DFT results

With PBEsol, we obtain for Heusler ScPd2Sn (Fm-3m) a logarithmic mean energy of the phonons that couple of 7.3 meV, a London penetration depth without defects of 59 nm, a coherence length without defects of 171 nm, a spread of the superconducting gap over the Fermi surface of 79 % and a product of λ and the phonons' mean square energy of 70 meV². With PBEsol, we obtain for α-ThSi2-type LaSi₂ a logarithmic mean energy of the phonons that couple of 19.6 meV, a London penetration depth without defects of 46 nm, a coherence length without defects of 260 nm, a spread of the superconducting gap over the Fermi surface of 20 % and a product of λ and the phonons' mean square energy of 392 meV². Calculations on Ac1 Bi1 Sb1 Th1 (R3m) with PBEsol yield a logarithmic mean energy of the phonons that couple of 9.6 meV and a product of λ and the phonons' mean square energy of 31 meV². With PBEsol, we obtain for Ba3 Pd1 (P3̄m1) a logarithmic mean energy of the phonons that couple of 5.4 meV and a product of λ and the phonons' mean square energy of 7 meV². With PBEsol, we obtain for Ga3 Pd4 Si1 (R3) a logarithmic mean energy of the phonons that couple of 14.6 meV and a product of λ and the phonons' mean square energy of 74 meV². With PBEsol, we obtain for TcH (P63/mmc) a logarithmic mean energy of the phonons that couple of 27.4 meV, a London penetration depth without defects of 33 nm, a coherence length without defects of 1637 nm and a product of λ and the phonons' mean square energy of 590 meV². With PBEsol, we obtain for CaAlGe (P63/mmc) a logarithmic mean energy of the phonons that couple of 16.1 meV and a product of λ and the phonons' mean square energy of 95 meV². With PBEsol, we obtain for As2 S2 Ta1 (P3m1) a logarithmic mean energy of the phonons that couple of 12.9 meV, a London penetration depth without defects of 77 nm, a coherence length without defects of 85 nm, a spread of the superconducting gap over the Fermi surface of 136 % and a product of λ and the phonons' mean square energy of 283 meV². Calculations on SrPtAs (P63/mmc) with PBEsol yield a logarithmic mean energy of the phonons that couple of 9.5 meV, a London penetration depth without defects of 56 nm, a coherence length without defects of 92 nm, a spread of the superconducting gap over the Fermi surface of 48 % and a product of λ and the phonons' mean square energy of 102 meV². Calculations on Ir2 La1 Si2 (I4/mmm) with PBEsol yield a logarithmic mean energy of the phonons that couple of 19.8 meV, a London penetration depth without defects of 57 nm, a coherence length without defects of 4078 nm and a product of λ and the phonons' mean square energy of 256 meV². Calculations on Mg1 Rh2 Tl1 (Fm3̄m) with PBEsol yield a logarithmic mean energy of the phonons that couple of 13.1 meV and a product of λ and the phonons' mean square energy of 28 meV². With PBEsol, we obtain for Nb2 Si1 (I4/mcm) a logarithmic mean energy of the phonons that couple of 18.5 meV, a London penetration depth without defects of 69 nm, a coherence length without defects of 2081 nm and a product of λ and the phonons' mean square energy of 177 meV². Calculations on Y2PtZn (Fm-3m) with PBEsol yield a logarithmic mean energy of the phonons that couple of 7.7 meV, a London penetration depth without defects of 61 nm, a coherence length without defects of 4115 nm and a product of λ and the phonons' mean square energy of 51 meV². With PBEsol, we obtain for PtCu2Be3 (R3m) a logarithmic mean energy of the phonons that couple of 23.2 meV, a London penetration depth without defects of 37 nm, a coherence length without defects of 791 nm and a product of λ and the phonons' mean square energy of 597 meV². Calculations on Ti₂InC MAX phase with PBEsol yield a logarithmic mean energy of the phonons that couple of 30.7 meV and a product of λ and the phonons' mean square energy of 206 meV². Calculations on Hf1 Mo1 Nb4 Sn2 (P4̄m2) with PBEsol yield a logarithmic mean energy of the phonons that couple of 12.5 meV, a London penetration depth without defects of 110 nm, a coherence length without defects of 4 nm, a spread of the superconducting gap over the Fermi surface of 39 % and a product of λ and the phonons' mean square energy of 440 meV². With PBEsol, we obtain for Al1 O1 Sc3 (Pm3̄m) a logarithmic mean energy of the phonons that couple of 25.8 meV and a product of λ and the phonons' mean square energy of 309 meV². Calculations on Ga4 La1 (I4/mmm) with PBEsol yield a logarithmic mean energy of the phonons that couple of 9.4 meV, a London penetration depth without defects of 48 nm, a coherence length without defects of 1344 nm and a product of λ and the phonons' mean square energy of 82 meV². Calculations on Ba1 Ca1 Sr2 (P4/mmm) with PBEsol yield a logarithmic mean energy of the phonons that couple of 5.1 meV and a product of λ and the phonons' mean square energy of 9 meV². Calculations on Ca2 Ga1 Rh3 (R3̄m) with PBEsol yield a logarithmic mean energy of the phonons that couple of 13.5 meV, a London penetration depth without defects of 60 nm, a coherence length without defects of 3945 nm and a product of λ and the phonons' mean square energy of 80 meV². With PBEsol, we obtain for ThGe (Fm-3m) a logarithmic mean energy of the phonons that couple of 14.0 meV and a product of λ and the phonons' mean square energy of 24 meV². Calculations on SrAg2In (Pmma) with PBEsol yield a logarithmic mean energy of the phonons that couple of 8.2 meV, a London penetration depth without defects of 47 nm, a coherence length without defects of 5761 nm and a product of λ and the phonons' mean square energy of 39 meV². Calculations on Hf1 Te1 (P4/nmm) with PBEsol yield a logarithmic mean energy of the phonons that couple of 9.3 meV, a London penetration depth without defects of 84 nm, a coherence length without defects of 152 nm, a spread of the superconducting gap over the Fermi surface of 123 % and a product of λ and the phonons' mean square energy of 84 meV². Calculations on Be1 Ru2 Si1 (Fm3̄m) with PBEsol yield a logarithmic mean energy of the phonons that couple of 22.3 meV, a London penetration depth without defects of 29 nm, a coherence length without defects of 1176 nm and a product of λ and the phonons' mean square energy of 301 meV².